DFT results

According to PET-OMAD-S (machine-learned potential), Pb3HgSeTe3 (Amm2) (remark: without LO-TO splitting) has a highest zone-center phonon of 141 cm-1.

According to DFT (PBEsol), Ag2Au3Zn (P4/mmm) (on the lattice of Ag2Pd3Zn) (remark: without LO-TO splitting) has a highest zone-center phonon of 220 cm-1.

According to PET-MAD-S 1.6+D3(BJ) (machine-learned potential), PCl3 (P6_3) (at 1 GPa) (remark: without LO-TO splitting) has a highest zone-center phonon of 512 cm-1.

At the PET-OMat-S (machine-learned potential) level, TiCu5Sb (P4/mmm) (remark: without LO-TO splitting) shows a highest zone-center phonon of 243 cm-1.

At the r2SCAN meta-GGA level, AlBAs2 (P-4m2) (remark: without LO-TO splitting) shows a highest zone-center phonon of 630 cm-1.

According to BEEF-vdW, SrI2 (R-3m) (remark: without LO-TO splitting) has a highest zone-center phonon of 126 cm-1.

According to GFN1-xTB (tight binding), Co3Si (P63/mmc) (-1.2% uniaxial strain along [0001]) (remark: without LO-TO splitting) has a highest zone-center phonon of 421 cm-1.

At the r2SCAN meta-GGA level, Cs2KMoBrF5 (I4mm) (+1.5% biaxial strain in the (001) plane) (remark: without LO-TO splitting) shows a highest zone-center phonon of 475 cm-1.

According to DFT (PBEsol), Cd3ZnSe3Te (Pm) (remark: without LO-TO splitting) has a highest zone-center phonon of 211 cm-1.

According to HSE06 hybrid DFT, Hf3MoIr2 (Cmmm) (remark: without LO-TO splitting) has a highest zone-center phonon of 211 cm-1.

According to r2SCAN meta-GGA, zinc-blende BeS (F-43m) (+1.5% biaxial strain in the (001) plane) (remark: without LO-TO splitting) has a highest zone-center phonon of 544 cm-1.

According to PET-OMAD-S (machine-learned potential), Cd6STe5 (C222) (remark: without LO-TO splitting) has a highest zone-center phonon of 244 cm-1.

According to r2SCAN meta-GGA, LiAlS2 (I-42d) (remark: without LO-TO splitting) has a highest zone-center phonon of 441 cm-1.

At the r2SCAN meta-GGA level, BaCa3Pb8 (R32) (remark: without LO-TO splitting) shows a highest zone-center phonon of 152 cm-1.

According to HSE06 hybrid DFT, HfCuSn (P-6m2) (remark: without LO-TO splitting) has a highest zone-center phonon of 217 cm-1.

At the rev-vdW-DF2 level, LaAg2Ga2 (I4/mmm) (remark: without LO-TO splitting) shows a highest zone-center phonon of 237 cm-1.

At the DFT (PBEsol) level, LaTi2InC (P4/mmm) (on the lattice of LaTi2AlC) (remark: without LO-TO splitting) shows a highest zone-center phonon of 547 cm-1.

According to CHGNet 0.3.0 (machine-learned potential), MgTi2Rh (P4mm) (at 6 GPa) (remark: doubtful: it relaxed to a cell whose proportions differ from the given one's by over 8%; without LO-TO splitting) has a highest zone-center phonon of 257 cm-1.

At the r2SCAN meta-GGA level, ZnGa2SnN4 (I-42m) (remark: without LO-TO splitting) shows a highest zone-center phonon of 673 cm-1.

According to r2SCAN meta-GGA, ordered ZnSe0.125Te0.875 (P3m1) (remark: without LO-TO splitting) has a highest zone-center phonon of 223 cm-1.

At the DFT (PBEsol) level, Ta2WTi2 (I4mm) (remark: without LO-TO splitting) shows a highest zone-center phonon of 236 cm-1.

According to DFT (PBEsol), MgCu2GeSe4 (I-42m) (remark: without LO-TO splitting) has a highest zone-center phonon of 285 cm-1.

According to HSE06 hybrid DFT, OsRuFe2P8 (C2/m) (remark: without LO-TO splitting) has a highest zone-center phonon of 522 cm-1.

At the r2SCAN meta-GGA level, La2Mn2O3Te2 (Immm) (remark: without LO-TO splitting) shows a highest zone-center phonon of 434 cm-1.